First-principles data

- aqueous [Cu(C2H7NO)2(H2O)2]²⁺, octahedral, doublet, ligand bound by 2 alcohol OH and 2 amine N, protonated at coordinated alcohol O ×2; ligand, in any protonation state: ethanolamine: B3LYP-D4/C-PCM with no outer waters O-H bond distance (most positive H) 0.971 Å, ZPVE 659.2 kJ mol⁻¹, CN(Cu) 6
- aqueous [MoO2(C2H3O3)(OH)(H2O)], distorted octahedral, singlet, ligand bound by 1 alcohol OH and 1 carboxyl O, protonated at coordinated alcohol O; ligand, in any protonation state: glycolate: B3LYP-D4/C-PCM with no outer waters O-H bond distance (most positive H) 0.972 Å, ZPVE 265.3 kJ mol⁻¹, CN(Mo) 6
- water-solvated [WO(H2PO4)2(OH)2(H2O)] complex, distorted octahedral, singlet, ligand bound by 2 phosphoryl O, protonated at phosphoryl O ×4; ligand, in any protonation state: phosphate: B3LYP-D4/C-PCM with no outer waters O-H bond distance (most positive H) 0.973 Å, ZPVE 349.6 kJ mol⁻¹, CN(W) 6
- [MnF(H2O)5]2+ cation in aqueous media, octahedral, quintet: B3LYP-D4/C-PCM with no outer waters O-H bond distance (most positive H) 0.975 Å, ZPVE 331.4 kJ mol⁻¹, CN(Mn) 6
- Al(H2O)6³⁺ (aq), octahedral, singlet: B3LYP-D4/C-PCM with no outer waters O-H bond distance (most positive H) 0.973 Å, ZPVE 400.5 kJ mol⁻¹, harmonic Al–ligand symmetric stretching frequency 475 1/cm, CN(Al) 6
- aqueous species Al(C4H4O6)(H2O)4⁺, octahedral, singlet, ligand bound by 1 alcohol O and 1 carboxyl O, protonated at alcohol O and carboxyl O; ligand, in any protonation state: L-tartrate: B3LYP-D4/C-PCM with no outer waters O-H bond distance (most positive H) 0.972 Å, ZPVE 511.0 kJ mol⁻¹, CN(Al) 6
- [Si(C3H4O3)(OH)3]⁻ in aqueous solution, trigonal bipyramidal, singlet, ligand bound by 1 alcohol O and 1 carboxyl O; ligand, in any protonation state: L-lactate: B3LYP-D4/C-PCM with no outer waters O-H bond distance (most positive H) 0.968 Å, ZPVE 307.7 kJ mol⁻¹, CN(Si) 5
- water-solvated [CrCl2(H2O)3] complex, square pyramidal, quintet: B3LYP-D4/C-PCM with no outer waters O-H bond distance (most positive H) 0.972 Å, ZPVE 196.7 kJ mol⁻¹, CN(Cr) 5